Computed values

At the SevenNet-0 (machine-learned potential) level, Sn4S3Te (space group Amm2) (+0.8% biaxial strain in the (100) plane) shows an elastic strain energy of 0.617 meV/atom and a mean in-plane normal stress in the tension-positive convention of 0.432 GPa.

At the PET-OMat-S+D3(BJ) (machine-learned potential) level, Sb$_2$Se$_2$Te (space group R3m) (strained +0.75% in shear between [11$\bar{2}$0] and [1$\bar{1}$00]) shows an elastic strain energy of 0.129 meV/atom and a shear stress component of 0.194 GPa.

According to DFT-PBEsol, B6PBi3Sb2 (space group P3m1) (+2.4% uniaxial strain along [1-100]) has an elastic strain energy of 5.486 meV/atom and a stress along the uniaxial loading direction (positive for tension) of 4.157 GPa.

According to CHGNet 0.3.0 (machine-learned potential), MnP-type SV ((010) in-plane biaxial strain of -0.8%) has an elastic strain energy of 1.300 meV/atom and a mean in-plane normal stress in the tension-positive convention of -1.776 GPa.

At the PET-OMat-S (machine-learned potential) level, Cu$_3$O$_5$Sr$_2$ (space group Immm) (strained +2.25% in shear between [010] and [001]) shows an elastic strain energy of 1.564 meV/atom and a shear stress component of 1.723 GPa.

According to PET-MAD-S 1.6 (machine-learned potential), C$_4$HfSi$_4$Sn (space group Cm) ((001) in-plane biaxial strain of +1.5%) has an elastic strain energy of 5.437 meV/atom and a mean in-plane normal stress in the tension-positive convention of 4.173 GPa.

At the rev-vdW-DF2 level, Hf$_3$PtSe$_8$ (space group P1) (-3% (001) biaxial strain, out-of-plane dimension fixed) shows an elastic strain energy of 13.99 meV/atom and a mean in-plane normal stress in the tension-positive convention of -3.317 GPa.

At the MACE-MPA-0+D3(BJ) (machine-learned potential) level, YBO2Se (space group Cmc21) (+2.4% uniaxial strain along [010]) shows an elastic strain energy of 1.345 meV/atom and a stress along the uniaxial loading direction (positive for tension) of 0.914 GPa.

According to GFN1-xTB (tight binding), As$_3$Ga$_4$Sb (space group Cm) (+3% [001] uniaxial strain) has an elastic strain energy of 5.261 meV/atom and a stress along the uniaxial loading direction (positive for tension) of 2.222 GPa.

At the MEAM (force field) level, Ni$_3$Ti$_2$V (space group R$\bar{3}$m) (+2% [1$\bar{1}$00] uniaxial strain) shows an elastic strain energy of 3.596 meV/atom and a stress along the uniaxial loading direction (positive for tension) of 4.127 GPa.

According to DFT-PBEsol, zinc-blende OZn (strained +3.38% in shear between [110] and [001]) has an elastic strain energy of 2.704 meV/atom and a shear stress component of 2.164 GPa.

At the PET-OMat-S (machine-learned potential) level, CoPtNiSi3 (space group No. 25) (uniaxial strain ∥ [100]: -1.2%) (remark: doubtful: it relaxed to a cell whose proportions differ from the given one's by over 8%) shows an elastic strain energy of 0.014 meV/atom and a stress along the uniaxial loading direction (positive for tension) of -0.066 GPa.

At the SevenNet-l3i5 (machine-learned potential) level, Ca2CuF8 (space group C2/m) (+3% biaxial strain in the (010) plane, other dimensions held) shows an elastic strain energy of 11.69 meV/atom and a mean in-plane normal stress in the tension-positive convention of 4.260 GPa.

At the DFT-PBEsol level, CCdN$_2$ (space group R$\bar{3}$m) ((0001) in-plane biaxial strain of -2.4%) shows an elastic strain energy of 6.702 meV/atom and a mean in-plane normal stress in the tension-positive convention of -3.351 GPa.

According to MACE-MPA-0 (machine-learned potential), GeMn$_2$Sn (space group I4mm) ((001) in-plane biaxial strain of +3%) has an elastic strain energy of 4.394 meV/atom and a mean in-plane normal stress in the tension-positive convention of 1.377 GPa.

According to DFT (r2SCAN), O$_2$Sr (space group I4/mmm) (-1% [100] uniaxial strain) has an elastic strain energy of 0.625 meV/atom and a stress along the uniaxial loading direction (positive for tension) of -1.462 GPa.